{"formula": "an O vacancy in amorphous In-Ga-Zn oxide (In:Ga:Zn = 1:1:2)", "case": "162-atom sample no. 3", "xc": "DFT (r2SCAN)", "remark": "a learned potential made the glass; not checked against measurements", "E_m (long-range, from the deepest site), q = +2 [eV]": 1.45}
{"formula": "V_O in low-density a-InGaZnO4 (4.75 g/cm³)", "case": "independent structural model 7 with 168 atoms", "xc": "hybrid DFT (HSE06)", "remark": "a learned potential made the glass; not checked against measurements", "E_m (long-range, from the deepest site), q = +2 [eV]": 1.64}
{"formula": "interstitial H in amorphous In-Ga-Zn oxide (In:Ga:Zn = 5:1:6)", "case": "162-atom sample no. 4", "xc": "DFT (r2SCAN)", "remark": "a learned potential made the glass; the activation energy is too high, to judge by measurements", "E_m (long-range, from the deepest site), q = +1 [eV]": 1.02}
{"formula": "O-site vacancy in amorphous quaternary In–Ga–Zn–O, In:Ga:Zn = 3:1:1", "case": "independent structural model 6 with 168 atoms", "xc": "DFT (r2SCAN)", "remark": "a learned potential made the glass; not checked against measurements; the highest saddle's energy is only estimated", "E_m (long-range, from the deepest site), q = +2 [eV]": 1.62}
{"formula": "H interstitial in an amorphous Ga-Zn mixed oxide (Ga:Zn = 5:1 by moles of metal)", "case": "independent structural model 4 with 174 atoms", "xc": "HSE06 (relaxed in HSE06)", "remark": "a learned potential made the glass; the activation energy is too high, to judge by measurements", "E_m (long-range, from the deepest site), q = +1 [eV]": 1.66}
{"formula": "O-site vacancy in amorphous quaternary In–Ga–Zn–O, In:Ga:Zn = 2:3:1", "case": "independent structural model 6 with 174 atoms", "xc": "hybrid DFT (HSE06)", "remark": "a learned potential made the glass; not checked against measurements; a lower path may be missing", "E_m (long-range, from the deepest site), q = +2 [eV]": 1.75}
{"formula": "amorphous Ga2O3 containing an H_i defect", "case": "independent structural model 4 with 180 atoms", "xc": "DD-PBE0", "remark": "a learned potential made the glass; the activation energy is too high, to judge by measurements", "E_m (long-range, from the deepest site), q = +1 [eV]": 1.37}
{"formula": "O-site vacancy in amorphous quaternary In–Ga–Zn–O, In:Ga:Zn = 1:4:1", "case": "independent structural model 5 with 174 atoms", "xc": "hybrid DFT (HSE06)", "remark": "a learned potential made the glass; not checked against measurements", "E_m (long-range, from the deepest site), q = +2 [eV]": 1.59}
{"formula": "interstitial H in amorphous In-Ga oxide (In:Ga = 1:1)", "case": "180-atom sample no. 1", "xc": "DD-PBE0", "remark": "a learned potential made the glass; the activation energy is too high, to judge by measurements", "E_m (long-range, from the deepest site), q = +1 [eV]": 1.45}
{"formula": "interstitial H in amorphous In-Ga-Zn oxide (In:Ga:Zn = 3:2:1)", "case": "174-atom sample no. 7", "xc": "HSE06 (relaxed in HSE06)", "remark": "a learned potential made the glass; the activation energy is too high, to judge by measurements", "E_m (long-range, from the deepest site), q = +1 [eV]": 1.41}
{"formula": "O vacancy in amorphous In–Zn–O with a cation ratio In:Zn of 1:3", "case": "averaged over samples", "xc": "DD-PBE0", "remark": "a learned potential made the glass; not checked against measurements", "E_m (long-range, from the deepest site), q = +2 [eV]": 1.37}
{"formula": "an O vacancy in amorphous In-Ga oxide (In:Ga = 3:1)", "case": "180-atom sample no. 4", "xc": "hybrid DFT (HSE06)", "remark": "a learned potential made the glass; not checked against measurements; the highest saddle's energy is only estimated; corrected for the glass's own relaxation; a lower path may be missing", "E_m (long-range, from the deepest site), q = +2 [eV]": 1.08}